We ran LDA on r2SCAN+rVV10 geometries on an isolated slab with 6 metal-atom layers built from bulk ferroelectric Pca21 HfO₂ in the (011) orientation (P ∥ c, OH⁻(ads) on the P+ face and H⁺(ads) on the P− face, 1 of each per 37 Å² cell) (remark: not checked against measurements; sensitive to the arrangement of H) and found that its E_vac(P+ face) − E_vac(P− face) is 0.99 eV.